Simulation summary

We ran r²SCAN on Pt2Sb in Cmc21, #36 and found that its elastic modulus c11 is 209 GPa, its elastic modulus c12 is 162 GPa, its elastic modulus c13 is 130 GPa, its elastic modulus c22 is 192 GPa, its elastic modulus c23 is 128 GPa and its elastic modulus c33 is 301 GPa.

We ran r²SCAN on BaAg2Al2 in P4/nmm, #129 and found that its average Bader volume per Ba atom is 26.8 Å3, its average Bader volume per Ag atom is 29.0 Å3 and its average Bader volume per Al atom is 17.0 Å3.

We ran r²SCAN on Ni5B2 in C2/c and found that its K0 is 249 GPa.

When Ti2NiIr2AuAl2 in P-4m2 is calculated with r²SCAN, the unscreened Drude plasma frequency ħω_p is 1.66 eV, the smallest principal Drude plasma energy ħω_p is 1.56 eV, the position of the lowest plasmon resonance is 16.57 eV, the percentage of solar radiation absorbed by an opaque slab is 45 %, the visible light transmittance of a 10 nm film is 20 % and the width of the photon-energy range with hyperbolic dispersion is 0.00 eV.